Relaxed structures from a DFT study of these cases:
- an O vacancy with added Cl near the interface of orthorhombic HfO2(100) on amorphous SiO2
- an O vacancy near the interface of orthorhombic HfO2(100) on amorphous SiO2

They can include metastable forms and reference structures, such as a clean host or a free molecule. Learned potentials proposed many of the starting structures, and made any amorphous part.

A periodic cell (ClHf50O173Si37, charge +1), relaxed in r2SCAN:
261
Lattice="11.2608 0 0 0.0512 11.2991 0 0 0 25.829" pbc="T T T"
O 9.632 7.981 0.042
O 11.155 10.223 0.044
O 6.693 1.075 0.119
O 2.876 6.019 0.147
O 4.942 7.631 0.224
O 9.255 1.875 0.251
O 0.335 6.765 0.34
O 7.232 8.84 0.292
O 4.852 4.133 0.419
O 2.44 10.918 0.398
Hf 2.4 1.833 0.947
Hf 9.065 4.104 0.93
Hf 1.089 4.95 0.935
Hf 3.546 9.3 1.097
Hf 11.242 8.577 1.206
Hf 6.796 10.695 1.245
Hf 5.872 2.776 1.339
Hf 4.61 5.865 1.283
Hf 10.408 0.606 1.425
Hf 8.187 7.373 1.423
O 4.219 1.582 1.794
O 10.858 3.672 1.823
O 8.743 10.69 1.756
O 6.543 6.169 1.883
O 1.85 8.411 1.892
O 7.663 3.307 2.402
O 2.01 3.383 2.428
O 5.323 10.04 2.406
O 0.936 1.079 2.455
O 8.852 5.57 2.577
O 9.889 7.889 2.575
O 6.462 1.004 2.712
O 3.202 5.553 2.65
O 4.146 7.867 2.66
O 10.985 10.184 2.677
O 5.282 3.969 3.037
O 0.712 6.092 2.959
O 7.476 8.589 3.03
O 3.014 10.658 3.03
O 9.752 1.608 3.109
Hf 4.596 0.496 3.602
Hf 0.252 2.828 3.596
Hf 7.021 5.078 3.633
Hf 2.403 7.28 3.606
Hf 9.227 9.644 3.715
Hf 7.911 1.789 4.004
Hf 3.409 4.041 3.999
Hf 10.254 6.261 4.016
Hf 5.624 8.536 3.97
Hf 1.254 10.824 3.973
O 3.464 1.939 4.461
O 10.274 4.194 4.516
O 5.787 6.466 4.495
O 1.239 8.729 4.507
O 8.043 11.034 4.531
O 0.49 1.271 5.025
O 7.255 3.533 5.048
O 5.025 10.293 5.024
O 2.728 5.785 5.111
O 9.513 8.058 5.067
O 1.647 3.524 5.194
O 8.409 5.788 5.216
O 10.656 10.319 5.241
O 6.123 1.272 5.292
O 3.921 8.025 5.274
O 4.636 4.222 5.73
O 0.149 6.483 5.739
O 6.897 8.762 5.712
O 2.428 11.014 5.735
O 9.101 1.993 5.76
Hf 2.284 1.778 6.25
Hf 9.049 4.05 6.273
Hf 4.538 6.295 6.268
Hf 0.066 8.579 6.252
Hf 6.788 10.827 6.27
Hf 10.3 0.594 6.584
Hf 5.827 2.839 6.631
Hf 1.35 5.09 6.636
Hf 8.069 7.376 6.593
Hf 3.604 9.608 6.625
O 6.368 6.196 7.147
O 1.897 8.444 7.136
O 4.1 1.709 7.177
O 10.871 3.94 7.165
O 8.615 10.741 7.158
O 0.804 1.114 7.602
O 9.85 7.903 7.648
O 7.594 3.399 7.708
O 3.135 5.601 7.685
O 5.365 10.164 7.653
O 8.742 5.629 7.839
O 11.001 10.143 7.783
O 6.475 1.112 7.932
O 1.988 3.337 7.853
O 4.224 7.91 7.92
O 9.7 1.698 8.412
O 5.251 3.911 8.421
O 0.754 6.196 8.364
O 7.464 8.475 8.376
O 3.027 10.754 8.372
Hf 9.179 9.659 8.832
Hf 4.68 0.605 8.928
Hf 0.175 2.811 8.865
Hf 6.9 5.19 8.904
Hf 2.46 7.355 8.893
Hf 10.154 6.379 9.183
Hf 1.183 10.814 9.165
Hf 7.854 1.885 9.301
Hf 3.439 3.991 9.275
Hf 5.643 8.607 9.328
O 1.238 8.735 9.672
O 5.644 6.519 9.789
O 3.477 1.933 9.939
O 10.345 4.296 9.89
O 8.204 11.17 9.948
O 0.549 1.234 10.169
O 9.512 8.094 10.232
O 5.06 10.386 10.245
O 2.727 5.745 10.252
O 10.629 10.297 10.274
O 1.548 3.491 10.42
O 7.244 3.678 10.4
O 8.366 5.904 10.377
O 6.113 1.417 10.579
O 3.873 8.111 10.701
O 0.046 6.503 11.024
O 6.886 8.856 11.02
O 9.065 2.166 11.102
O 4.569 4.214 11.079
O 2.213 10.889 11.087
Hf 9.019 4.198 11.426
Hf 0.079 8.595 11.396
Hf 2.15 1.673 11.527
Hf 9.795 0.323 11.581
Hf 4.392 6.294 11.561
Hf 6.619 10.885 11.641
Hf 1.21 5.01 11.667
Hf 8.14 7.487 11.837
Hf 5.932 3.003 12.088
Hf 3.24 9.596 12.221
O 6.351 6.091 12.255
O 1.73 8.374 12.361
O 8.347 10.928 12.558
O 10.734 4.241 12.75
O 2.561 6.019 12.784
O 10.847 10.187 12.784
O 3.498 0.986 12.877
O 2.206 3.427 12.887
O 8.763 5.744 12.891
O 9.838 8.035 12.895
O 6.069 1.199 13.092
Cl 0.16 1.452 13.055
O 5.132 10.277 13.068
O 7.642 3.616 13.249
O 4.592 7.266 13.473
O 4.735 3.477 13.614
O 7.237 8.049 13.597
Si 6.134 6.917 13.708
Si 4.76 0.455 13.757
Si 10.253 9.222 13.944
Si 7.956 4.993 14.061
Si 3.227 3.537 14.175
O 2.73 9.919 14.167
Si 10.88 4.529 14.343
O 0.607 5.786 14.437
Si 2.236 6.171 14.405
O 6.75 5.772 14.79
O 0.28 8.806 14.809
O 3.02 4.921 15.023
O 9.111 9.608 15.021
O 0.066 3.21 15.079
O 9.35 4.988 15.171
O 2.443 7.502 15.246
Si 1.855 9.023 15.161
O 2.844 2.405 15.294
O 4.699 0.665 15.373
O 0.446 0.543 15.951
Si 11.185 2.044 16.198
Si 4.015 1.864 16.27
O 9.586 7.447 16.43
O 9.587 1.904 16.461
O 5.008 3.146 16.469
Si 9.176 9.051 16.544
Si 9.553 5.888 16.733
O 1.757 9.676 16.662
Si 0.546 10.657 17.09
O 7.45 3.089 17.26
O 10.884 5.164 17.258
O 7.74 9.184 17.311
O 10.372 9.871 17.278
O 0.65 2.735 17.469
Si 5.966 3.544 17.696
O 8.409 5.525 17.745
O 3.539 1.472 17.785
Si 8.722 2.263 17.777
O 5.961 5.12 18.114
Si 11.099 3.868 18.272
O 0.76 0.141 18.48
O 8.243 0.928 18.529
O 9.676 3.21 18.71
Si 7.252 5.802 18.848
Si 7.06 8.925 18.79
O 5.524 2.662 18.974
O 7.332 7.373 19.117
O 5.459 9.048 19.119
Si 4.148 1.855 19.264
O 0.704 4.316 19.511
O 1.357 6.904 19.712
O 7.801 9.95 19.79
Si 8.466 0.092 19.897
O 0.628 9.378 19.925
O 4.522 0.506 20.046
Si 0.352 10.954 19.95
O 10.063 11.195 20.189
O 3.275 2.719 20.347
O 7.491 5.092 20.274
O 3.122 8.778 20.449
Si 1.226 5.477 20.466
Si 1.587 8.274 20.554
Si 4.734 8.823 20.578
O 2.687 5.15 21.026
O 1.065 0.448 21.11
O 7.903 0.95 21.116
O 5.135 4.351 21.135
O 5.236 7.467 21.308
Si 3.625 3.916 21.422
Si 4.675 0.213 21.64
Si 6.64 4.66 21.592
O 5.19 9.973 21.632
O 0.189 5.601 21.697
O 1.034 8.041 22.07
O 7.327 3.329 22.169
Si 7.226 1.735 22.32
O 3.292 0.37 22.406
O 5.696 1.223 22.383
Si 1.726 0.654 22.554
O 6.551 5.802 22.741
Si 0.446 6.723 22.837
Si 5.497 7.033 22.852
O 3.472 3.646 23.021
O 1.455 2.144 23.129
O 4.118 6.687 23.616
O 8.025 1.411 23.7
O 10.349 6.835 23.692
O 6.192 8.222 23.732
O 1.219 10.891 23.655
O 1.625 6.291 23.831
Si 2.573 2.847 24.115
Si 2.858 6.975 24.637
O 3.35 1.734 24.97
O 2.687 8.5 25.146
Si 7.884 1.914 25.208
Si 5.87 8.671 25.233
Si 1.139 11.065 25.241
Si 10.138 6.443 25.264
O 1.896 3.58 25.461
O 10.633 4.788 25.488
O 7.408 3.416 25.588
O 5.194 10.096 25.617
O 0.585 1.238 25.759
O 8.591 5.886 25.805

A periodic cell (ClHf50O173Si37, charge +2, net moment 1 μB), relaxed in r2SCAN:
261
Lattice="11.2608 0 0 0.0512 11.2991 0 0 0 25.829" pbc="T T T"
O 9.63 7.988 0.007
O 11.153 10.243 0.026
O 6.704 1.084 0.123
O 2.854 6.033 0.163
O 4.921 7.663 0.204
O 9.267 1.902 0.292
O 0.317 6.761 0.331
O 7.224 8.845 0.271
O 4.846 4.137 0.428
O 2.441 10.929 0.389
Hf 2.414 1.843 0.929
Hf 9.074 4.109 0.926
Hf 1.077 4.952 0.919
Hf 3.538 9.3 1.065
Hf 11.251 8.585 1.164
Hf 6.806 10.697 1.23
Hf 5.884 2.784 1.335
Hf 4.613 5.889 1.25
Hf 10.428 0.613 1.416
Hf 8.194 7.382 1.392
O 8.757 10.694 1.746
O 4.231 1.583 1.782
O 10.866 3.681 1.832
O 6.547 6.176 1.868
O 1.847 8.418 1.893
O 7.682 3.312 2.406
O 2.028 3.393 2.432
O 5.335 10.051 2.394
O 0.953 1.087 2.452
O 9.904 7.894 2.544
O 8.862 5.58 2.567
O 4.158 7.881 2.63
O 6.481 1.009 2.708
O 3.258 5.563 2.662
O 11.005 10.186 2.662
O 0.738 6.088 2.95
O 7.492 8.601 3.008
O 3.027 10.661 3.025
O 9.776 1.607 3.117
O 5.31 3.941 3.055
Hf 4.607 0.504 3.577
Hf 0.276 2.831 3.585
Hf 7.034 5.08 3.612
Hf 2.421 7.285 3.58
Hf 9.245 9.651 3.68
Hf 5.636 8.547 3.931
Hf 7.931 1.798 3.985
Hf 3.43 4.04 3.986
Hf 10.273 6.268 3.984
Hf 1.267 10.83 3.953
O 3.478 1.936 4.462
O 10.305 4.202 4.513
O 5.806 6.479 4.476
O 1.254 8.734 4.496
O 8.068 11.039 4.52
O 0.511 1.277 5.028
O 7.284 3.54 5.044
O 9.538 8.063 5.037
O 5.049 10.302 5.006
O 2.742 5.789 5.104
O 1.672 3.523 5.207
O 8.434 5.793 5.192
O 3.928 8.036 5.228
O 10.67 10.329 5.234
O 6.147 1.278 5.286
O 4.66 4.227 5.722
O 0.161 6.485 5.731
O 6.918 8.771 5.687
O 2.443 11.023 5.725
O 9.123 1.996 5.764
Hf 2.302 1.777 6.24
Hf 9.085 4.054 6.243
Hf 4.566 6.305 6.225
Hf 0.084 8.582 6.217
Hf 6.832 10.833 6.233
Hf 8.089 7.381 6.545
Hf 10.333 0.607 6.571
Hf 5.858 2.851 6.603
Hf 1.366 5.095 6.618
Hf 3.639 9.62 6.568
O 6.402 6.189 7.11
O 1.921 8.466 7.109
O 4.121 1.729 7.176
O 10.896 3.932 7.171
O 8.647 10.76 7.157
O 0.832 1.116 7.615
O 9.867 7.915 7.621
O 5.396 10.179 7.622
O 7.627 3.409 7.698
O 3.164 5.604 7.663
O 8.765 5.638 7.812
O 4.274 7.918 7.834
O 11.03 10.146 7.781
O 6.519 1.122 7.923
O 1.992 3.347 7.891
O 7.503 8.497 8.336
O 9.737 1.71 8.441
O 5.288 3.909 8.411
O 0.777 6.213 8.352
O 3.061 10.746 8.354
Hf 2.507 7.389 8.811
Hf 9.214 9.662 8.804
Hf 4.729 0.596 8.882
Hf 0.183 2.829 8.895
Hf 6.941 5.189 8.866
Hf 10.167 6.375 9.13
Hf 1.218 10.804 9.133
Hf 3.471 3.986 9.231
Hf 5.681 8.636 9.248
Hf 7.874 1.931 9.281
O 1.252 8.731 9.648
O 5.668 6.538 9.695
O 3.535 1.911 9.926
O 10.365 4.322 9.866
O 8.274 11.206 9.958
O 0.598 1.217 10.185
O 2.74 5.764 10.183
O 9.549 8.101 10.209
O 5.116 10.392 10.209
O 10.67 10.3 10.294
O 7.283 3.696 10.387
O 8.395 5.917 10.373
O 1.65 3.473 10.537
O 3.849 8.112 10.547
O 6.157 1.426 10.569
O 4.597 4.246 11.04
O 0.031 6.528 11.004
O 6.931 8.888 10.952
O 9.097 2.207 11.139
O 2.333 10.834 11.1
Hf 4.453 6.328 11.42
Hf 0.122 8.591 11.35
Hf 9.727 0.355 11.505
Hf 2.246 1.561 11.454
Hf 9.04 4.254 11.487
Hf 1.288 5.15 11.568
Hf 6.617 10.902 11.63
Hf 8.164 7.512 11.79
Hf 5.951 3.032 12.06
O 6.364 6.27 12.148
O 1.739 8.275 12.347
Hf 3.332 9.43 12.258
O 10.893 4.038 12.52
O 8.349 10.956 12.559
O 2.757 5.918 12.761
O 10.797 10.223 12.829
O 3.507 1.149 12.943
O 9.857 8.155 12.858
O 8.804 5.794 12.963
O 5.102 10.374 13.043
O 6.097 1.252 13.088
Cl 0.347 1.026 13.156
O 7.541 3.768 13.194
O 4.589 7.608 13.191
O 1.934 3.455 13.311
O 4.658 3.488 13.547
O 7.26 8.197 13.516
Si 6.093 7.128 13.579
Si 4.779 0.544 13.765
Si 0.427 3.946 13.926
Si 10.228 9.216 14.043
Si 7.868 5.111 14.14
O 2.72 9.888 14.137
O 0.753 5.523 14.239
Si 3.3 3.552 14.357
Si 2.314 6.113 14.362
O 6.518 5.928 14.62
O 0.296 8.782 14.794
O 11.103 2.958 14.983
O 3.159 4.979 15.118
O 9.108 9.591 15.119
O 2.448 7.466 15.163
Si 1.871 8.99 15.155
O 4.749 0.706 15.384
O 2.891 2.423 15.442
O 8.807 4.997 15.447
O 0.402 0.419 15.977
Si 11.082 1.9 16.228
Si 4.105 1.863 16.367
O 9.533 7.387 16.438
O 9.512 1.712 16.541
O 5.055 3.185 16.517
Si 9.173 8.966 16.645
Si 9.419 5.802 16.743
O 1.792 9.599 16.66
O 10.812 5.059 17.115
Si 0.57 10.555 17.136
O 7.484 3.16 17.285
O 10.415 9.753 17.344
O 0.608 2.684 17.393
O 7.753 9.146 17.427
Si 6.019 3.631 17.745
Si 8.672 2.235 17.821
O 3.657 1.428 17.86
O 8.578 5.614 18.08
Si 11.065 3.847 18.189
O 6.051 5.202 18.162
O 0.848 0.05 18.498
O 8.05 0.967 18.584
O 9.696 3.132 18.716
Si 7.04 8.933 18.904
O 5.557 2.765 19.023
Si 7.304 5.842 19.016
O 5.426 9.069 19.158
Si 4.241 1.88 19.334
O 7.298 7.409 19.329
O 0.7 4.332 19.4
O 1.284 6.92 19.689
Si 8.406 0.139 19.925
O 7.753 9.991 19.892
O 0.513 9.377 20.042
Si 0.317 10.961 19.959
O 10.032 11.293 20.045
O 4.701 0.567 20.123
O 3.285 2.705 20.368
O 7.479 5.074 20.418
Si 1.183 5.468 20.402
O 3.053 8.786 20.408
Si 1.527 8.264 20.565
Si 4.661 8.81 20.59
O 2.65 5.151 20.963
O 0.998 0.48 21.12
O 7.939 1.004 21.178
O 5.097 4.377 21.176
O 5.149 7.444 21.316
Si 3.586 3.937 21.419
Si 4.695 0.201 21.707
Si 6.587 4.649 21.696
O 0.171 5.549 21.662
O 5.079 9.932 21.687
O 1.053 7.975 22.095
O 7.222 3.311 22.312
O 3.27 0.456 22.363
Si 7.232 1.711 22.406
Si 1.7 0.687 22.539
O 5.746 1.099 22.542
O 6.483 5.807 22.825
Si 0.429 6.653 22.818
Si 5.438 7.045 22.861
O 3.416 3.688 23.02
O 1.412 2.164 23.14
O 4.062 6.713 23.632
O 1.237 10.902 23.642
O 8.106 1.399 23.744
O 10.326 6.789 23.664
O 6.152 8.248 23.709
O 1.582 6.226 23.854
Si 2.543 2.862 24.105
Si 2.797 6.97 24.637
O 3.337 1.748 24.95
Si 7.907 1.921 25.231
Si 10.127 6.437 25.242
O 2.616 8.496 25.152
Si 5.858 8.695 25.21
Si 1.144 11.079 25.224
O 1.89 3.583 25.469
O 10.627 4.779 25.483
O 7.413 3.421 25.599
O 5.188 10.118 25.609
O 0.591 1.248 25.756
O 8.588 5.887 25.798

A periodic cell (ClHf50O173Si37, charge +2, net moment 1 μB), relaxed in r2SCAN:
261
Lattice="11.2608 0 0 0.0512 11.2991 0 0 0 25.829" pbc="T T T"
O 9.628 7.989 0.005
O 11.136 10.231 0.025
O 6.708 1.088 0.124
O 2.817 6.01 0.064
O 4.719 7.769 0.207
O 9.265 1.908 0.29
O 0.319 6.751 0.302
O 7.139 8.823 0.291
O 2.432 10.857 0.348
O 4.843 4.193 0.438
Hf 9.053 4.115 0.936
Hf 2.41 1.842 0.957
Hf 1.042 4.934 0.951
Hf 4.583 5.961 1.228
Hf 11.263 8.572 1.166
Hf 6.829 10.724 1.249
Hf 5.867 2.813 1.333
Hf 3.627 9.498 1.336
Hf 10.43 0.613 1.419
Hf 8.184 7.392 1.394
O 8.767 10.688 1.728
O 4.235 1.578 1.796
O 10.85 3.683 1.843
O 1.928 8.411 1.762
O 6.506 6.214 1.851
O 7.672 3.324 2.403
O 2.012 3.397 2.438
O 0.965 1.079 2.455
O 9.906 7.899 2.539
O 5.369 10.08 2.456
O 3.227 5.573 2.603
O 8.833 5.599 2.563
O 6.494 1.03 2.705
O 4.172 7.904 2.705
O 11.016 10.183 2.654
O 0.726 6.119 2.92
O 7.502 8.607 3.017
O 3.051 10.674 3.021
O 9.779 1.604 3.111
O 5.304 3.939 3.061
Hf 0.271 2.838 3.609
Hf 7.023 5.089 3.624
Hf 2.417 7.28 3.599
Hf 4.669 0.56 3.651
Hf 9.255 9.652 3.695
Hf 7.946 1.813 4
Hf 3.431 4.058 3.986
Hf 10.26 6.279 3.996
Hf 5.671 8.542 4.001
Hf 1.253 10.849 3.981
O 3.477 1.96 4.453
O 10.301 4.213 4.503
O 5.817 6.483 4.489
O 1.263 8.744 4.454
O 8.069 11.046 4.513
O 0.507 1.286 5.023
O 7.282 3.554 5.044
O 9.54 8.072 5.039
O 5.051 10.314 5.026
O 2.751 5.799 5.072
O 1.674 3.533 5.203
O 8.442 5.8 5.196
O 10.693 10.335 5.225
O 6.138 1.29 5.27
O 3.945 8.037 5.268
O 4.654 4.233 5.718
O 0.183 6.499 5.703
O 6.933 8.783 5.706
O 2.457 11.033 5.706
O 9.123 2.004 5.756
Hf 0.086 8.588 6.234
Hf 2.304 1.791 6.262
Hf 9.078 4.063 6.268
Hf 4.566 6.307 6.267
Hf 6.835 10.85 6.265
Hf 10.329 0.613 6.593
Hf 5.854 2.865 6.628
Hf 1.361 5.1 6.63
Hf 8.097 7.38 6.581
Hf 3.644 9.629 6.599
O 6.408 6.19 7.117
O 1.918 8.481 7.105
O 4.129 1.726 7.164
O 10.9 3.937 7.155
O 8.653 10.756 7.151
O 0.836 1.115 7.588
O 9.882 7.91 7.62
O 5.409 10.176 7.629
O 7.63 3.407 7.702
O 3.152 5.612 7.65
O 8.765 5.641 7.818
O 11.027 10.149 7.774
O 6.523 1.126 7.914
O 1.992 3.349 7.888
O 4.266 7.921 7.855
O 0.771 6.213 8.338
O 7.51 8.49 8.343
O 3.068 10.756 8.348
O 9.741 1.704 8.419
O 5.28 3.915 8.405
Hf 2.495 7.397 8.84
Hf 9.215 9.668 8.831
Hf 4.739 0.602 8.908
Hf 0.187 2.827 8.906
Hf 6.951 5.177 8.895
Hf 1.225 10.785 9.142
Hf 10.172 6.373 9.16
Hf 7.894 1.9 9.32
Hf 3.468 3.975 9.262
Hf 5.689 8.624 9.277
O 5.676 6.527 9.698
O 1.235 8.729 9.653
O 10.342 4.3 9.849
O 3.534 1.923 9.916
O 8.256 11.182 9.957
O 0.633 1.214 10.129
O 2.742 5.766 10.179
O 9.538 8.104 10.214
O 5.117 10.384 10.205
O 10.667 10.318 10.282
O 7.28 3.674 10.393
O 8.402 5.896 10.385
O 1.64 3.487 10.546
O 3.852 8.107 10.543
O 6.149 1.408 10.568
O 4.591 4.24 11.043
O 0.034 6.517 10.982
O 6.922 8.861 10.974
O 9.104 2.168 11.14
O 2.329 10.828 11.095
Hf 4.449 6.327 11.431
Hf 0.075 8.61 11.397
Hf 2.22 1.553 11.472
Hf 9.045 4.215 11.502
Hf 9.777 0.306 11.601
Hf 1.296 5.17 11.595
Hf 6.617 10.876 11.643
Hf 8.173 7.474 11.832
Hf 5.937 3.01 12.076
O 6.347 6.238 12.16
O 1.736 8.237 12.322
Hf 3.3 9.42 12.27
O 10.897 4.11 12.529
O 8.333 10.934 12.577
O 2.783 5.923 12.772
O 10.81 10.141 12.804
O 3.499 1.147 12.942
O 9.86 7.99 12.882
Cl 0.308 1.285 13.04
O 8.751 5.72 12.966
O 5.085 10.357 13.047
O 6.082 1.229 13.092
O 7.519 3.699 13.22
O 4.588 7.604 13.195
O 1.958 3.513 13.329
O 7.252 8.155 13.542
O 4.664 3.484 13.561
Si 6.079 7.095 13.592
Si 4.761 0.526 13.766
Si 0.438 3.963 13.932
Si 10.234 9.157 13.973
O 2.681 9.89 14.127
Si 7.83 5.055 14.153
O 0.775 5.544 14.252
Si 3.308 3.579 14.372
Si 2.334 6.126 14.375
O 6.483 5.881 14.628
O 0.278 8.72 14.794
O 11.092 3.035 15.032
O 3.194 5.004 15.138
Si 1.839 8.98 15.143
O 9.116 9.553 15.062
O 2.478 7.481 15.17
O 4.723 0.692 15.388
O 2.889 2.445 15.45
O 8.771 4.968 15.461
O 0.393 0.42 15.963
Si 11.081 1.905 16.205
Si 4.094 1.86 16.365
O 9.508 7.37 16.433
O 9.512 1.718 16.537
O 5.07 3.162 16.518
Si 9.161 8.957 16.587
O 1.767 9.595 16.65
Si 9.407 5.787 16.732
O 10.807 5.051 17.098
Si 0.54 10.545 17.113
O 7.489 3.153 17.317
O 10.384 9.749 17.322
O 0.616 2.65 17.393
O 7.738 9.156 17.378
Si 6.019 3.626 17.747
Si 8.692 2.236 17.828
O 3.643 1.445 17.868
O 6.045 5.202 18.142
O 8.586 5.598 18.085
Si 11.083 3.837 18.156
O 0.875 11.286 18.509
O 8.081 0.965 18.596
O 9.721 3.133 18.721
Si 7.043 8.943 18.855
O 5.541 2.787 19.042
Si 7.297 5.848 18.989
O 5.428 9.1 19.136
Si 4.225 1.899 19.337
O 0.769 4.337 19.325
O 7.278 7.416 19.282
O 1.346 6.939 19.68
Si 8.411 0.126 19.93
O 7.764 9.977 19.864
Si 0.316 10.943 19.985
O 4.676 0.582 20.13
O 10.032 11.275 20.104
O 0.516 9.367 20.187
Si 1.168 5.474 20.35
O 3.282 2.72 20.392
O 7.455 5.095 20.404
O 3.077 8.816 20.446
Si 1.571 8.25 20.61
Si 4.692 8.846 20.575
O 2.572 5.132 21.047
O 1.013 0.509 21.11
O 7.906 0.981 21.181
O 5.061 4.443 21.201
O 5.182 7.476 21.297
Si 3.566 3.945 21.449
O 0.034 5.572 21.512
Si 4.694 0.217 21.71
Si 6.574 4.671 21.681
O 5.123 9.957 21.68
O 1.157 7.85 22.149
O 7.202 3.324 22.285
O 3.269 0.423 22.389
Si 7.218 1.725 22.395
Si 1.7 0.682 22.538
O 5.725 1.131 22.552
O 6.51 5.838 22.818
Si 0.381 6.538 22.756
Si 5.44 7.049 22.831
O 3.44 3.661 23.053
O 1.419 2.151 23.164
O 4.032 6.619 23.52
O 1.22 10.89 23.637
O 8.097 1.428 23.735
O 1.518 5.877 23.71
O 10.329 6.759 23.656
O 6.029 8.261 23.753
Si 2.55 2.844 24.131
Si 2.709 6.69 24.429
O 2.291 8.256 24.845
O 3.342 1.734 24.983
Si 7.905 1.932 25.229
Si 10.117 6.432 25.24
Si 1.124 11.068 25.219
Si 5.753 8.734 25.251
O 1.894 3.564 25.505
O 10.609 4.77 25.496
O 7.4 3.428 25.602
O 5.144 10.18 25.686
O 0.597 1.237 25.765
O 8.577 5.893 25.796
